First-principles data

| compound | case | functional | shortest bond from adsorbate Al to surface Rh [Å] | shortest bond from adsorbate Al to surface Al [Å] | shortest bond from adsorbate H to surface Rh [Å] | Al-N bond length within the adsorbate [Å] | longest C-N bond length within the adsorbate [Å] | Al-C bond length within the adsorbate [Å] |
|---|---|---|---|---|---|---|---|---|
| AlH(Me-amd) adsorbed on Al/Rh-terminated RhAl(110) | Me-amd: N,N'-dimethylacetamidinate | rev-vdW-DF2 | 2.44 | 2.96 | 1.65 | 1.93 | 1.45 | 2.35 |